We ran r2SCAN meta-GGA on AlNiGe2 (space group P-3m1, trigonal) and found that its E_hull (compound itself excluded from the hull) is 23 meV atom⁻¹.